compound	space group	method	computed max. energy gap near E_F [eV]	computed HOMO-LUMO gap [eV]
Hf2SnS4Se2	P-3m1	r2SCAN+D3(BJ)	0.821	0.821